First-principles data

| compound | symmetry | system | method | remark | defect formation energy [eV] |
|---|---|---|---|---|---|
| IrRu5Nb4 | P-1, No. 2 | neutral point defect V_Nb (9-fold site), 30-atom cell, from the pure elements | DFT (PBEsol) | - | 3.33 |
| TaCo2LaBa2O8 | P4/mmm, No. 123 | neutral point defect V_O (next to 2 Co), 28-atom cell, from the pure elements | r2SCAN+rVV10 | doubtful: it includes the strain energy of another functional's geometry | 4.75 |
| Ca2AgN | Cmcm | neutral Ag interstitial, 32-atom cell, from the pure elements | DFT (PBEsol) | - | 0.39 |
| Co2HfCSi | Cmcm | neutral O interstitial, 30-atom cell, from the pure elements | DFT (r2SCAN) | doubtful | 0.57 |
| La6SnO12 | R-3 | neutral La interstitial, 38-atom cell, from the pure elements | AM05 | doubtful: it includes the strain energy of another functional's geometry | -7.34 |
| In4NPAs2 | P-42m, No. 111 | neutral point defect V_In, 32-atom cell, from the pure elements | N12 | doubtful: it includes the strain energy of another functional's geometry | 3.09 |
| CoAl3 | P-3m1 | neutral Co vacancy, 36-atom cell, Al-rich | DFT (r2SCAN) | - | 0.72 |
| ZnNi3Si2 | P6/mmm, No. 191 | neutral point defect V_Si, 36-atom cell, from the pure elements | DFT (r2SCAN) | - | 2.77 |
| B2AsP | P-4m2 | neutral As-on-B antisite, 32-atom cell, from the pure elements | r2SCAN+rVV10 | doubtful: it includes the strain energy of another functional's geometry | 4.38 |
| VNbW2O10 | P4mm | neutral W interstitial, 28-atom cell, from the pure elements | r2SCAN+rVV10 | doubtful: it includes the strain energy of another functional's geometry | 3.18 |
| Ru3PtAl4 | R-3m | neutral Al-on-Ru antisite (14-fold site), 32-atom cell, from the pure elements | hybrid DFT (HSE06) | doubtful: it includes the strain energy of another functional's geometry | 1.08 |
| GaIn6ScN8 | Pm, No. 6 | neutral point defect V_N (site 7 of 8), 32-atom cell, from the pure elements | MACE-MPA-0 (machine-learned potential) | - | 2.16 |
| ScSbSeTe2 | C2/m, No. 12 | neutral point defect Te_Se (next to 6 Sb), 30-atom cell, from the pure elements | r2SCAN+D3(BJ) | - | 0.54 |
| Zr4NiCu | I422 | neutral Zr-on-Ni antisite, 24-atom cell, from the pure elements | hybrid DFT (HSE06) | doubtful: it includes the strain energy of another functional's geometry | 1.99 |
| In4Al3P6As | P1 | neutral In vacancy (site 1 of 4), 28-atom cell, from the pure elements | SCAN | doubtful: it includes the strain energy of another functional's geometry | 4.79 |
| Ta3W | P4/mmm | neutral Ta vacancy (next to 8 Ta), 32-atom cell, W-rich | DFT (r2SCAN) | - | 2.79 |